crystal; symmetry; functional; result
scheelite-type NaReO₄; -; r²SCAN; calculated direct gap E_g^dir 4.07 eV
tetragonal K₃Nb(O₂)₄; I-42m; HSE06; calculated direct gap E_g^dir 4.77 eV
tetragonal NaCo₂Te₂; I4/mmm; r²SCAN; atomic volume 23.0 A^3/atom
cubic KNaCaPb; F-43m; r²SCAN; atomic volume 31.6 A^3/atom